DFT results

| Formula | System | Functional | Rise of the H (at 2.28 fs) [Å] | Rise of the H (at 5.34 fs) [Å] | Rise of the H (at 10 fs) [Å] | Rise of the H (at 16.69 fs) [Å] |
|---|---|---|---|---|---|---|
| HCl-modified Ge(100) (1.6 HCl nm⁻² added to the bare p(2×2) buckled-dimer surface) | recoil ejection of H from the surface, outward normal impulse on the hydrogen atom, bound to 1 surface germanium atom and recessed 0.51 Å from the highest atom, recoil energy 3.286 eV, one trajectory in a 1.28 nm² cell at 0 K | r2SCAN molecular dynamics | 0.53 | 1.05 | 1.56 | 2.05 |